First-principles data

r²SCAN gives magnesium ruthenium oxide (Mg6RuO8) in Fm-3m a mass per unit volume of 4.13 g/cc, an energy above the convex hull of competing phases of 38 meV atom⁻¹ and an atomization energy per atom of 5.20 eV per atom.
r²SCAN+U predicts that cubic spinel cobalt ferrite has a ΔHf of -1.59 eV per atom. Experiment gives it a formation enthalpy of -1087.4 kJ/mol (298 K).
r²SCAN+rVV10 predicts that Ag4CoS3 in Pc has a magnetic moment per atom of 0.00 Bohr magnetons per atom.
r²SCAN predicts that FeCoNiCuSr2N4 in P4mm (remark: the magnetic order is undecided) has a maximum atomic magnetic moment μ_max of 3.12 μ_B, a Js of 0.01 T, a Fermi-level spin polarization magnitude of 10 % and a FM stabilisation energy against the most favourable competing order of -5 meV per magnetic atom.
r²SCAN+U gives nickel chromium niobium oxide (Ni3Cr4NbO12) in R3 (remark: the magnetic order is undecided) a magnetic moment per atom of 0.00 Bohr magnetons per atom.
r²SCAN+U gives V2In4Fe8CaO24 in C2/m an energy lowering from the most stable collinear to a spiral spin structure of 11.4 meV per magnetic atom, a spin-spiral wavelength λ of 11 angstrom, a deviation from collinearity of the nearest mutually rotated spins in the spin spiral of 77 degrees and a spin-spiral rotation angle per unit length of 333 ° per nm.
r²SCAN+rVV10 gives lead gold indium oxide (PbAuInO5) in P-4c2 a V/N of 12.1 Å³/atom.
r²SCAN gives titanium rhodium antimonide (Ti10RhSb5) in I422 a bulk modulus of 132 GPa.